{"compound": "Cu_W in a-W50Si20N30", "system": "site-averaged", "method": "r2SCAN", "remark": "not checked against measurements; a learned potential made the glass; some hops differ from the host atom's; only 2 sites gave a value; sites were chosen for an easy hop of the host's atom", "binding energy to a neighbouring W vacancy (positive if they attract) [eV]": 0.07}
{"compound": "4H-SiC", "space_group": "P63mc", "system": "Mg on Si's site next to vanadium (V, which isn't a vacancy) on Si's site, 4H polytype, charge -2, spin 1/2, on the quasi-cubic site of Si and the quasi-cubic site of Si, about C1 symmetry", "method": "DD-PBE0 on HSE06 geometries", "net spin on all the C atoms [electrons]": -0.06, "net spin on all the Mg atoms [electrons]": 0.00, "net spin on all the Si atoms [electrons]": 0.07, "net spin on all the V atoms [electrons]": 1.00}